DFT results

- TiNb₄Mo₅(110) surface (P4/mmm, tetragonal), 9.0 Å film: hybrid DFT (HSE06) work function 4.57 eV
- A15 Nb₃Rh, Mn on the Nb site, 1 in 24: r2SCAN+rVV10 density of states within about 0.4 eV of the Fermi level 0.796 states/eV per atom, spin polarisation near the Fermi level 2.76 %, largest spin moment on one atom 3.437 μB